| Formula | Case | Method | Remark | p-projected spin magnetization within the atom's PAW sphere [electrons] |
|---|---|---|---|---|
| 4H-SiC | N<sub>C</sub>-P<sub>C</sub> associate, 4H polytype, charge +1, spin 1/2, on the hexagonal site of C and the hexagonal site of C, about C1 symmetry, nucleus: N with 4 Si at 1.88 to 1.90 Å, part of the defect, 1.88 Å from the atom with the most spin | DFT-HSE06 | sensitive to the k-mesh | 0.018 |